## TaIrZn₂ in #216, Cu on the Zn site (CuZn) (next to 4 Ir and 4 Zn), 1 in every 16 substituted
hybrid DFT (HSE06) results
theoretical largest E_g near the Fermi energy: 0.362 eV
theoretical HOMO-LUMO gap: 0.000 eV

## ordered ZnS₀.₇₅Te₀.₂₅ in #38, neutral Te on the S site (TeS) (site 2 of 2), simulation box of 32 atoms
hybrid DFT (HSE06) results
theoretical largest E_g near the Fermi energy: 1.801 eV
theoretical HOMO-LUMO gap: 1.801 eV

## MgHgZnSe₃ in #156, neutral Hg on the Se site (HgSe) (next to 1 Mg and 3 Zn), simulation box of 24 atoms
hybrid DFT (HSE06) results
theoretical largest E_g near the Fermi energy: 0.821 eV
theoretical HOMO-LUMO gap: 0.113 eV

## Zn₂CdTe₃ in #36
DD-RSH-CAM results
theoretical largest E_g near the Fermi energy: 2.317 eV
theoretical HOMO-LUMO gap: 2.317 eV